Calculated properties

Calculations on the band of the Ga-O stretch of OH bonded to Ga and In (2 modes per cell) at the reacting site after the step O-GaMe2* + H2O → O-GaMe(OH)* + CH4 (earlier: GaMe3 binds at O-H and loses Me as CH4) on a-InGaZnO4 with 6.9 surface OH sites per nm² (1.2 nm² per periodic cell) with r2SCAN+rVV10 (remark: such values missed their lab check in r2SCAN+rVV10; one small patch, and a learned potential made the glass; the product may have lower forms) yield an intensity-weighted band centre (harmonic) of 532 cm^-1 and a harmonic frequency with H replaced by D of 512 cm^-1.
With r2SCAN+rVV10, we obtain for a gain peak (mostly the antisymmetric C-H stretch of CH3 bonded to N) in the infrared difference spectrum (after less before, reacting groups only, field normal to the surface, 20 cm-1 line width) of the step SiMe3(NMe2) → SiMe3* + NMe2* on pristine Cu(110) slab (1.1 nm² per periodic cell) (remark: such values missed their lab check in r2SCAN+rVV10; the product may have lower forms) a wave number (harmonic) of 3004 cm^-1.
Calculations on the band of the O-H stretch of weakly hydrogen-bonded OH bonded to Si (the higher in wavenumber of 2 such; 2 modes per cell) at the reacting site before the step Ru(chd)(CO)3 → Ru(chd)(CO)2* + CO (chd = 1,3-cyclohexadiene) on α-cristobalite SiO2(101) surface with 4.9 single silanol groups per nm² (1.6 nm² per periodic cell) with rev-vdW-DF2 (remark: such values missed their lab check in r2SCAN+rVV10) yield an intensity-weighted band centre (harmonic) of 3621 cm^-1.
Calculations on a Mg–Si defect pair (Mg(Si)–Si(N)) in β-silicon nitride (space group #176) (charge -1, C1 symmetry, local vibrational mode: the highest of 6, mostly of atoms other than the defect's Mg) with HSE06 at r2SCAN's lattice (remark: the structure may be metastable in r2SCAN) yield a wave number within the harmonic approximation of 1269 cm^-1.
Calculations on the O interstitial in wurtzite gallium nitride (space group #186) (charge -2, C3v symmetry, local vibrational mode: the 3rd highest of 3 found about its light atoms, degenerate, in a phonon gap) with HSE06 at r2SCAN's lattice (remark: its lab check passed, but had no case like this) yield a wave number within the harmonic approximation of 419 cm^-1.
Calculations on the band of the Mo-C stretch of C bonded to three Mo, O and W (the lower in wavenumber of 2 such; one mode per cell) at the reacting site after the step W(CO)6 → W(CO)5* + CO* on pristine Mo(110) slab (1.1 nm² per periodic cell) with PBEsol (remark: such values missed their lab check in r2SCAN+rVV10; the product may have lower forms) yield a wave number (harmonic) of 352 cm^-1.
With HSE06 at r2SCAN's lattice, we obtain for interstitial C in wurtzite AlN (space group P63mc) (charge +1, Cs symmetry, local vibrational mode: the only one, mainly a stretch of N-C) a wave number within the harmonic approximation of 1820 cm^-1.
Calculations on the band of the antisymmetric C-H stretch of CH3 bonded to Si (6 modes per cell) at the reacting site after the step O-H* + SiMe3(NMe2) → O-SiMe3* + HNMe2 on hydroxylated m-ZrO2(001) with 7.5 bridging OH/nm² (1.1 nm² per periodic cell) with PBEsol (remark: such values missed their lab check in r2SCAN+rVV10; the product may have lower forms) yield an intensity-weighted band centre (harmonic) of 3032 cm^-1.
With RPBE at r2SCAN's lattice, we obtain for an Al–O defect pair (Al(Y)–O(i)) in cubic yttrium oxide (space group #206) (charge -2, C1 symmetry, local vibrational mode: the 2nd highest of 5, mainly a stretch of O-Al) (remark: its lab check passed, but had no case like this) a wave number within the harmonic approximation of 696 cm^-1.
With PBEsol, we obtain for the band of the Mo-S stretch of S bonded to Ge and Mo (one mode per cell) at the reacting site after the step S-H* + MoO2Cl2 → S-MoO2Cl* + HCl on Ge(100)-(2×1), with one SH and one H on each dimer, and every SH on the same side of the row (1.3 nm² cell) (remark: the product may have lower forms) a wave number (harmonic) of 443 cm^-1.
With PBEsol, we obtain for the band of the bend of CH bonded to two C and Hf (mixed with the C-C stretch of CH bonded to two C and Hf; the 3rd highest in wavenumber of 6 such; 4 modes per cell) at the reacting site after the step O-H* + HfCp2Cl2 → O-Hf(C5H5)2Cl* + HCl on HfO2(-111) (monoclinic, hydroxylated, terminal OH 2.3/nm², bridging OH 2.3/nm²) (1.3 nm² per periodic cell) (remark: such values missed their lab check in r2SCAN+rVV10; the product may have lower forms) an intensity-weighted band centre (harmonic) of 1057 cm^-1.
Calculations on the band of the Ge-H stretch of GeH bonded to Ge and two Si (one mode per cell) at the reacting site after the step BH3(g) → BH2* + H* (at two bonded surface atoms (bare Ge and bare Ge)) on Si(110) slab with H atoms on the remaining surface sites (1.3 nm² per periodic cell) with r2SCAN+rVV10 (remark: the product may have lower forms) yield a wave number (harmonic) of 2062 cm^-1, an anharmonic wavenumber estimated from a Morse potential of 1982 cm^-1 and a harmonic frequency with H replaced by D of 1468 cm^-1.